crystal & space group & case & observed & theory & remark & result \\
\hline
KInP & C2/m & - & - & DFT (r2SCAN) & - & calculated widest band gap in the vicinity of the Fermi level 0.919 eV; calculated gap between the highest occupied and lowest unoccupied levels 0.919 eV \\
germanium disulphide (GeS2) & I-42d & Br substitutional on S, 1 out of 32 & undoped GeS2 (phase not stated): band gap 3.4 eV & HISS & - & calculated widest band gap in the vicinity of the Fermi level 2.280 eV; calculated gap between the highest occupied and lowest unoccupied levels 1.147 eV; net magnetic moment of the simulation cell (spin only) 1 μ_B; maximum atom-resolved spin moment 0.128 μ_B \\
Cd8S7Se & Pmm2 & Zn substitutional on Cd (site 2 of 6), 1 out of 16 & - & optB88-vdW & - & calculated widest band gap in the vicinity of the Fermi level 0.864 eV; calculated gap between the highest occupied and lowest unoccupied levels 0.864 eV \\
HgZn2SSe2 & I-4m2 & neutral Se-on-S antisite, 30-atom cell & - & DFT (r2SCAN) & - & calculated widest band gap in the vicinity of the Fermi level 0.860 eV; calculated gap between the highest occupied and lowest unoccupied levels 0.860 eV \\
Ca2SCl2 & R-3m & Se substitutional on S, 1 out of 7 & - & DD-RSH-CAM & - & calculated widest band gap in the vicinity of the Fermi level 6.064 eV; calculated gap between the highest occupied and lowest unoccupied levels 6.064 eV \\
CdZnGeO4 & Cmcm & neutral O monovacancy (4-fold site), periodic cell with 28 atoms & - & r2SCAN0 & - & calculated widest band gap in the vicinity of the Fermi level 3.312 eV; calculated gap between the highest occupied and lowest unoccupied levels 3.312 eV \\
HfZrS2Se2 & - & sheet & - & DFT (r2SCAN) & - & calculated widest band gap in the vicinity of the Fermi level 1.147 eV; calculated gap between the highest occupied and lowest unoccupied levels 1.147 eV \\
Li2HgBr4 & P-42m & neutral Br monovacancy, periodic cell with 28 atoms & - & DFT (r2SCAN) & doubtful & calculated widest band gap in the vicinity of the Fermi level 1.857 eV \\